crystal; symmetry; case; method; remark; result
MnZnSnSe₄; Imma; neutral Se self-interstitial, 28 atoms/cell; GGA-PBEsol; -; "N(E) within ~0.4 eV of EF 0.405 states/eV per atom; spin polarisation near the Fermi level 10.81 %; total magnetic moment per cell 13.57 μ_B; maximum site-projected spin moment 3.841 μ_B"
MgIn₁₂Sn₃; P4/mmm; -; GGA-PBEsol; -; N(E) within ~0.4 eV of EF 0.436 states/eV per atom
Nb₄GaTe₆Se₂; Imm2; -; r2SCAN+SOC; -; N(E) within ~0.4 eV of EF 0.415 states/eV per atom
Li2MgCoN2; R3m; -; AM05; not the ground state; "N(E) within ~0.4 eV of EF 0.470 states/eV per atom; spin polarisation near the Fermi level -24.99 %; maximum site-projected spin moment 1.710 μ_B"
Ti₂InN; P6₃/mmc; Hf substitutional on Ti, 1/16 substitution; MS-B86bl; -; N(E) within ~0.4 eV of EF 0.498 states/eV per atom
NbCo2Te3; P21/m; neutral Te vacancy (next to 3 Co and 2 Nb), 24-atom cell; r²SCAN; -; "N(E) within ~0.4 eV of EF 0.489 states/eV per atom; spin polarisation near the Fermi level -40.83 %; total magnetic moment per cell 10.41 μ_B; maximum site-projected spin moment 1.780 μ_B"
Ti₄GaC₂Se; P6̄m2; vanadium substitutional on Ti (site 2 of 2), 1/16 substitution; HSE; -; N(E) within ~0.4 eV of EF 0.234 states/eV per atom
B1 LaSb; -; neutral H interstitial defect, 32 atoms/cell; r2SCAN+SOC; -; N(E) within ~0.4 eV of EF 0.250 states/eV per atom